Formula	Symmetry	Functional	k_film(365 nm)	Optical constant n of the film at a wavelength of 365 nm
Ag3Ge5As6	I-43m	r²SCAN with the gap of HSE06, with independent particles	2.67	3.58
hexagonal Zr7Ti2O9	P-62m	r²SCAN+U, with independent particles	2.50	2.15
orthorhombic LaRu2RhB2	Pmma	r²SCAN, with independent particles	2.78	3.08
rhombohedral W2ReC3	R32	r²SCAN, with independent particles	2.53	3.87